Simulation summary

compound  system  theory  remark  equilibrium charge state with EF = E_VBM of GaN [e]  lowest-energy charge state with the Fermi level at the GaN CBM [e]
Si dangling bond with three N back-bonds plus an added H atom near the interface between Si₃N₄ and GaN(11̄00)  4.5 Å into the a-Si₃N₄ from interface 1  HISS  one site in one model; shallow levels aren't counted; a lower structure may be missing  2  0.00